Calculated properties

ωB97M-V//r2SCAN+rVV10 with a CCSD(T) cluster correction gives the reaction PH3(g) + H* → PH2* + H2(g) (exchange with a surface group; the two bonds swap partners) at a surface Si atom on H-terminated Si(001)-(2×1) with a subsurface Ge neighbour (one atom, just below the reaction site) (2.36 nm² supercell) (remark: not checked against measurements) a pre-reaction adsorption energy, negative when bound of -0.28 eV, a ΔE_rxn from the separated reactants to the separated products of -0.24 eV, an E(adsorbed products) − E(separated reactants), before desorption of -0.28 eV and a product desorption energy of 0.04 eV. scalar-relativistic ωB97M-V predicts that the isolated neutral As–Sb diatomic system (lowest-energy electronic solution found, vs. two non-interacting atoms) (remark: not checked against measurements) has an interaction energy at a separation of 1.3 Å of 50.46 eV, an interaction energy at a separation of 1.4 Å of 32.39 eV, an interaction energy at a separation of 1.5 Å of 20.12 eV, an interaction energy at a separation of 1.6 Å of 11.72 eV, an interaction energy at a separation of 1.8 Å of 2.205 eV and an interaction energy at a separation of 2 Å of -1.745 eV. LAK on r2SCAN geometries predicts that an O atom (bonded to 2 Ga and 1 Zn at 1.79 to 2.07 Å) in reduced-density amorphous InGaZnO4 (ρ = 5.53 g cm⁻³) (pristine, quenched model 5) (remark: such values missed their lab check; a learned potential made the glass) has a NQCC C_Q for ¹⁷O of 4.91 MHz. r2SCAN+rVV10 gives (Zn, Zr)-codoped w-AlN with Zn on 16.7% and Zr on 16.7% of cation sites ((0001) layer biaxially strained by +1%, one Al32Zn8Zr8N48 quasirandom cell, no configurational averaging) an Al effective coordination number of 3.9, a mean bond length around Al of 1.907 Å, a Zn effective coordination number of 3.9, a mean bond length around Zn of 2.047 Å, a Zr effective coordination number of 4.0 and a mean bond length around Zr of 2.072 Å. ωB97M-V//ωB97X-D3(BJ) gives the gas-phase dissociation EtOH → C2H5 + OH (parent molecule: ethanol) (remark: not checked against measurements) a dissociation energy at 0 K of 3.96 eV. rev-vdW-DF2 gives MoCp(CO)(NO) adsorbed on Mo(111) a net Bader charge of the adsorbate of -1.97 e, a work function change upon adsorption at one adsorbate per 1.55 nm² of -0.28 eV and a highest harmonic wavenumber of the adsorbate of 3155 cm^-1. rev-vdW-DF2 predicts that the reaction Ru(Me-amd)2(CO)2* + H* → Ru(Me-amd)(CO)2* + HMe-amd* on Ru(10-15) (HMe-amd: N,N'-dimethylacetamidine, Me-amd: N,N'-dimethylacetamidinate) (remark: this method puts whole depositions too far uphill) has an energy of reaction with all species adsorbed separately of -1.15 eV. r2SCAN+rVV10//rev-vdW-DF2 predicts that the dissociation step *CCC → *C2 + *C on the (111) facet of NiSi terminated by both Ni and Si (remark: the same calculation in rev-vdW-DF2 missed its lab check; a much lower path may exist) has a reaction barrier measured from the adsorbed reactant of 2.23 eV. r2SCAN on r2SCAN+rVV10 geometries gives a Hf atom (bonded to 4 Cl, and to 2 O of the surface) of intact adsorbed HfCl4 on bare amorphous Al2O3 (coverage 0.90 per nm²) (remark: one small patch, and a learned potential made the glass; at best metastable, as a reacted form is lower) a Q_Bader of Hf (ground state) of 2.46 e, a q_Bader(Hf) with the core hole (hole charge included) of 2.48 e and a number of electrons gained by the adsorbate on core-hole formation from Bader analysis, which overestimates the charge transfer of 0.31. r²SCAN gives the symmetric Σ21 (541) [-111] tilt boundary in FCC Ag (remark: not checked against measurements) a W_sep (perfect crystal, cleaved on the boundary planes) of 2.18 J/m². PBEsol on r2SCAN geometries predicts that an excess Na atom in non-crystalline SiO2 (EF = (E_VBM + E_CBM)/2) (remark: not checked against measurements; a learned potential made the glass) has a lowest-energy charge state of 1 e. B2GP-PLYP-D3(BJ)//ωB97X-D3(BJ) predicts that the gas-phase dissociative electron attachment e⁻ + GeBr → Ge + Br⁻ (remark: not checked against measurements; an atom's spin-orbit lowering may be too small) has a 0 K thermochemical limit for the reaction of 0.28 eV. unimolecular rate theory on CCSD(T)//PBE0-D3(BJ) predicts that gaseous TiF3 (10 Pa mixed with 100 Pa of N2) (remark: the same calculation in ωB97M-V missed its lab check on main-group rates) has a common logarithm of the upper bound to the total one-step unimolecular thermal decomposition rate in s⁻¹ at 100 °C of -72.3, a common logarithm of the upper bound to the total one-step unimolecular thermal decomposition rate in s⁻¹ at 200 °C of -54.1, a common logarithm of the upper bound to the total one-step unimolecular thermal decomposition rate in s⁻¹ at 300 °C of -42.4 and a common logarithm of the upper bound to the total one-step unimolecular thermal decomposition rate in s⁻¹ at 400 °C of -34.2. LDA predicts that wurtzite ZnO alloyed with Cd at 4.17% of the cation sites (stress-free, Zn46Cd2O48 SQS supercell, one configuration, monodomain) (remark: not checked against measurements) has an elastic stiffness constant C11 of 216 GPa, an elastic stiffness constant C12 of 137 GPa, an elastic stiffness constant C13 of 123 GPa, an elastic stiffness constant C33 of 232 GPa and an elastic stiffness constant C44 of 36 GPa. r²SCAN gives an In atom (bonded to 6 O; 2.65 Å from the defect) at interstitial H (charge -1; as a hydroxyl; nearest metals In at 2.6 Å, In at 2.7 Å, In at 2.7 Å, In at 3.2 Å and In at 3.2 Å) in In2O3 with an amorphous structure (remark: not checked against measurements; a learned potential made the glass; it may ionize in a larger cell; metals trap two of the electrons, and in HSE06 such forms are almost never as stable as charge +1; includes a lasting rearrangement of the glass; without the cell's charged background, about 0.2 eV higher per unit of positive charge; with the core hole its sign may differ) an initial-state In 1s core-level binding energy shift relative to the In average in the defect-free film of 0.28 eV and a ΔEB(In 1s, initial state) with respect to the same site in the defect-free cell of 0.54 eV. HSE06 predicts that Cu on Zn's site in zinc-blende ZnS (F-43m) (in its lowest form at each charge) (remark: not checked against measurements) has a lowest principal value of the force dipole tensor at defect charge q = 0 (positive when it dilates the crystal) of -3.3 eV, an intermediate principal elastic dipole component, charge 0 (sign convention: positive = expansive) of -0.2 eV and an elastic dipole tensor, max. principal value (q = 0, > 0 for expansion) of -0.2 eV. B2GP-PLYP-D3(BJ)//ωB97X-D3(BJ) predicts that the gas-phase dissociative electron attachment e⁻ + HNEtMe → NHEt⁻ + CH3 (parent molecule: ethylmethylamine) (remark: not checked against measurements) has a 0 K thermochemical limit for the reaction of 2.82 eV. rev-vdW-DF2//r2SCAN+rVV10 gives the reaction Ga(CH3)* + F* + CH4(g) → Ga(CH3)2* + HF(g) at a top Ga atom (originally bonded to 5 F) on amorphous GaF3 (1.39 nm² cell) (remark: not checked against measurements; a state may be metastable; one site of one small amorphous model) a reaction energy of ligand uptake of 1.76 eV. r2SCAN+rVV10//rev-vdW-DF2 gives the reaction Ru(C6H6)(chd)* → Ru(cyclo[CCHCHCHCHCH])(chd)* + H* on Ru/Si-terminated CsCl-type RuSi(110) (chd: 1,3-cyclohexadiene) (remark: the same calculation in rev-vdW-DF2 missed its lab check; the barrier may be too low, as DFT didn't follow the whole path) a reaction barrier measured from the adsorbed reactant of 0.49 eV and a transition-state energy relative to the gas-phase reactant of -0.51 eV. transition-state theory on HSE06-D3(BJ)//r2SCAN+rVV10 gives the reaction N-H* + Ru(cymene)(chd) → N-Ru(cymene)(chd·H)* (Ru(cymene)(chd) = (1,3-cyclohexadiene)(p-cymene)ruthenium) on a-Si3N4 slab terminated by NH2 (4.3 nm⁻²) and NH (4.3 nm⁻²) (1.16 nm² periodic slab, gas held at 10 Pa) (remark: r2SCAN+rVV10 missed its lab check on sticking probabilities; a lower path may exist; crowded by its periodic images; its edge-sharing tetrahedra may be unusually reactive; one patch of a glass that a learned potential made; the product can fall back, so it assumes a further step that takes 1 s; the slab has a lower form) a log10 of the net rate per site in s⁻¹ at 150 °C, ignoring competing reactions of -12.7, a log10 of the net rate per site in s⁻¹ at 250 °C, ignoring competing reactions of -13.1, a log10 of the net rate per site in s⁻¹ at 350 °C, ignoring competing reactions of -13.4 and a log10 of the net rate per site in s⁻¹ at 450 °C, ignoring competing reactions of -13.6. transition-state theory on rev-vdW-DF2//r2SCAN+rVV10 gives the reaction Hf(NEtMe)4 → Hf(NEtMe)3* + NEtMe* (opening one of the surface's Si-Si bonds; Hf(NEtMe)4 = tetrakis(ethylmethylamido)hafnium) on Si(100)-2×1:H, with a single H on every dimer atom (1.18 nm² periodic slab, gas held at 10 Pa) (remark: this method missed its lab check on sticking probabilities; crowded by its periodic images; the product can fall back, so it assumes a further step that takes 1 s; with estimated vibrations) a log10 of the net rate per site in s⁻¹ at 150 °C, ignoring competing reactions of -14.7, a log10 of the net rate per site in s⁻¹ at 250 °C, ignoring competing reactions of -15.0, a log10 of the net rate per site in s⁻¹ at 350 °C, ignoring competing reactions of -15.1 and a log10 of the net rate per site in s⁻¹ at 450 °C, ignoring competing reactions of -15.3. LAK on r2SCAN geometries gives an O atom (bonded to 2 Ga and 1 Zn; 2.74 Å from the defect) at interstitial H (charge +1; as a hydroxyl; nearest metals Zn at 2.4 Å, Zn at 2.5 Å, Zn at 2.5 Å, Zn at 2.6 Å and Zn at 2.6 Å) in a-Ga-Zn-O (cation ratio Ga:Zn = 1:5) (remark: such values missed their lab check; a learned potential made the glass) a NQCC C_Q for ¹⁷O of 4.65 MHz. HSE06 gives a stack of Al-doped HfO2/SiO2 on Si(001) (interface 4, the lower (001) face of Si against SiO2) (remark: one small model of the interface; this method missed its lab check) a height of the Si valence band maximum above that of amorphous SiO2 of 3.81 eV and an E_CBM(a-SiO2) − E_CBM(Si) of 2.54 eV. r2SCAN on rescaled PBEsol geometries gives a freestanding 0.8-nm-thick (110)-oriented thin film of AlCo (Pm-3m, No. 221) (4-atomic-layer slab, ordered N adsorption on the top side at a coverage of 8.9 × 10¹⁴ atoms/cm²) (remark: not checked against measurements) an energy of adsorption per nitrogen atom from 1/2 N2, negative when bound, neglecting zero-point vibrations of 0.22 eV.